According to PBE0-D3(BJ), the gas-phase reaction NiMe2(tmeda) → NiMe2 + tmeda (tmeda: tetramethylethylenediamine) has a length of the Ni-N bond to the dissociating ligand before dissociation of 2.069 Å, a Wiberg-Mayer bond order to the leaving group (total) of 0.41, a QTAIM charge of the leaving ligand in the reactant of 0.18 e and a vertical bond dissociation energy, electronic energy only of 294 kJ/mol.
According to PBE0-D3(BJ), the gas-phase reaction Ni(Me-amd)2 → Ni(Me-amd) + Me-amd (Me-amd: N,N'-dimethylacetamidinato) has a length of the Ni-N bond to the dissociating ligand before dissociation of 1.902 Å, a Wiberg-Mayer bond order to the leaving group (total) of 0.82, a QTAIM charge of the leaving ligand in the reactant of -0.47 e and a vertical bond dissociation energy, electronic energy only of 410 kJ/mol.
According to PBE0-D3(BJ), the gas-phase reaction NiCl2(NMe3) → NiCl2 + NMe3 has a length of the Ni-N bond to the dissociating ligand before dissociation of 2.042 Å, a Wiberg-Mayer bond order to the leaving group (total) of 0.32, a k$_{rel}$ (relaxed force constant) of the bond undergoing dissociation of 121 N/m, a QTAIM charge of the leaving ligand in the reactant of 0.18 e and a vertical bond dissociation energy, electronic energy only of 166 kJ/mol.